First-principles data

Within HSE, the (100) surface of Ru2Si3 in Pbcn (ending in half a plane of Si over Si and 2 Ru, from the bulk band edges) is found to have an ionisation energy of 5.01 eV.
a (100)-oriented AlNb<sub>4</sub>Te<sub>4</sub>Se<sub>4</sub> surface in F-43m, #216 (outermost layer Te<sub>2</sub>Se, subsurface Se, from the bulk band edges) was studied in HSE, where its ionisation energy equals 5.63 eV.
The (11-20) surface of HgGa4P4Se in R3m (ending in HgGa4P4Se over HgGa4P4Se, from the bulk band edges) was studied in r²SCAN, where its ionisation energy equals 5.16 eV.
Within r2SCAN+rVV10, a (112)-oriented BaTe<sub>2</sub> surface in I4/mcm, #140 (outermost layer Te, subsurface Ba<sub>2</sub>Te<sub>2</sub>, from the bulk band edges) is found to have an ionisation energy of 3.96 eV.